Q: What does rev-vdW-DF2 give for CH4N2Se (P4/nmm) (P = 1 GPa)?
A: The mean electron mass is 0.79 m_e.

Task: estimate the r2SCAN result for RbKMgSnTe4 (P4_222).
Answer: mean electron mass 0.32 m_e

Q: What does SOGGA give for ordered Pb2ZnS1.5Te1.5 (P3m1) (P = 3 GPa)?
A: The mean electron mass is 0.58 m_e.

Task: estimate the r2SCAN result for ordered Mg2Sn0.5Si0.5O4 (P3m1) (-2% uniaxial strain parallel to [1-100]).
Answer: mean electron mass 0.45 m_e

Q: What does PBEsol give for TiGe2SiO8 (Cmmm)?
A: The mean electron mass is 1.25 m_e.

Task: estimate the r2SCAN+D3(BJ) result for In3Ga3Se4Te2 (Cm).
Answer: mean electron mass 0.13 m_e

Task: estimate the LDA result for Pb3SnMgTe5 (R3m) (-2% uniaxial strain parallel to [11-20]).
Answer: mean electron mass 0.19 m_e

Task: estimate the PBEsol result for lutetium tantalate (I4_1/amd).
Answer: mean electron mass 0.52 m_e

Task: estimate the r2SCAN result for KInP2S7 (C2) (at 1 GPa).
Answer: mean electron mass 1.48 m_e

Task: estimate the r2SCAN+D3(BJ) result for Bi4Sb2S9 (Cm).
Answer: mean electron mass 0.23 m_e

Q: What does PBEsol give for tetragonal strontium nickel tungstate (remark: doubtful)?
A: The mean electron mass is 0.70 m_e.

Q: What does r2SCAN give for Si4AsN3O2 (Cc) (P1 atomic arrangement with 31% mixed pairs)?
A: The mean electron mass is 2.00 m_e.

Task: estimate the BEEF-vdW result for ordered Ga0.25Al0.75Sb0.25P0.25As0.5 (Imm2) (Imm2 atomic arrangement with 100% mixed pairs).
Answer: mean electron mass 0.13 m_e

Q: What does r2SCAN give for LuBiH2O2S2 (Pm) (on the lattice of YLuH2O2S2)?
A: The mean electron mass is 0.40 m_e.

Q: What does PBEsol give for SrTe3 (P-421m)?
A: The mean electron mass is 0.17 m_e.

Task: estimate the mBEEF result for Mg4Ge3Se5Te2 (R3m) ((0001)-plane biaxial strain: -3%).
Answer: mean electron mass 0.27 m_e